Computed values

[r2SCAN+rVV10] Hf monomer on Al(100): nearest-neighbor Al distance at the saddle point of the minimum-barrier hop = 2.53 angstrom, height above the topmost atom of the clean surface at the saddle point of the lowest-barrier hop = 1.35 angstrom, magnitude of the adatom's Hirshfeld magnetic moment (spin only) at the easiest hop's transition state = 0.00 μ_B